[HSE] bixbyite In2O3 (Ia-3), Br on O's site, charge +2, spin 1/2, about C1 symmetry, nucleus: Br with 1 O at 2.36 Å and 4 In at 2.48 to 2.97 Å, part of the defect, 2.36 Å from the atom with the most spin (remark: the isotropic part lacks core polarization): principal ⁷⁹Br hyperfine value (smallest in size) = 196 MHz, principal ⁷⁹Br hyperfine value (middle in size) = 197 MHz, principal ⁷⁹Br hyperfine value (largest in size) = 827 MHz